With r2SCAN molecular dynamics, we obtain for one impact of a neutral 25 eV Ne atom on single-layer MoS₂ (normal incidence, aim line 1.44 Å off one topmost S and 1.89 Å off a second topmost S, 0 K) (remark: not checked against measurements; one trajectory, not a mean) a kinetic energy of the transmitted Ne of 2.87 eV, a share of its energy that the transmitted Ne keeps of 11.5 %, an exit angle of the transmitted Ne (from the normal) of 2 degrees and a scattering angle of the transmitted Ne (from its incident direction) of 2 degrees.